At the PBEsol ΔSCF on HSE06 geometries level, a Si atom (bonded to 1 H at 1.49 Å and 3 Si at 2.34 to 2.39 Å; 0.9 Å into the Si from the interface) in a stack of Si(001)–SiO2 interface (remark: atoms' shifts narrowly missed their lab check; one small model of the interface; the frozen core made Si's shifts 12% too large in test molecules) shows a Si 2p CLS vs. mean BE inside the Si of 0.29 eV, a Si 2p binding energy shift without final-state screening, measured from the average line inside the silicon of -0.03 eV and a final-state contribution to the Si 2p core-level shift relative to the mean line inside the silicon of 0.32 eV.